Simulation summary

Si(111), with one CH3 on each top Si atom, etch step (*Si)3Si(CH3) + H2O(g) → (*Si)2Si(CH3)(OH) + *SiH (H2O breaking the Si-Si back bond), 1.15 nm² cell / transition-state theory on rev-vdW-DF2//r2SCAN+rVV10 (remark: r2SCAN+rVV10 missed its lab check on barriers) / common logarithm of the rate in s⁻¹ per empty site for crossing the barrier from the gas at 1 Torr and 25 °C: -40.4 / common logarithm of the rate in s⁻¹ per empty site for crossing the barrier from the gas at 1 Torr and 250 °C: -22.3 / common logarithm of the rate in s⁻¹ per empty site for crossing the barrier from the gas at 1 Torr and 600 °C: -12.5 / base-10 logarithm of the first-order rate constant in s⁻¹ for reaction of the adsorbed reactant at 25 °C: -33.8
the gas-phase dissociation Hthd⁺ → (CH3)3CC(OH)CHCO + tBu⁺, parent molecule: 2,2,6,6-tetramethyl-3,5-heptanedione (enol) / ωB97M-V//ωB97X-D3(BJ) (remark: not checked against measurements) / dissociation energy at 0 K: 1.88 eV
a free-standing (01-11) film of 6 cation layers cut from hexagonal (P-3m1) La2O3, indexed on a 3.9 × 3.9 × 6.1 Å cell, 2×1 cell, with 1 H2O taken up on each face per 55 Å² cell / r2SCAN+rVV10 (remark: not checked against measurements) / average metal–OH bond length of surface μ_3-OH: 2.62 angstrom / average net charge from Bader analysis of surface OH attached to 3 metal centers: -0.79 e
rutile TiO<sub>2</sub> with 2 Ti replaced by Y and 1 oxygen vacancy in a supercell of 8 formula units, (001) film held at 0% biaxial epitaxial strain, most favorable configuration found, Imm2 (No. 44) / LDA (remark: not checked against measurements) / computed bandgap: 2.5 eV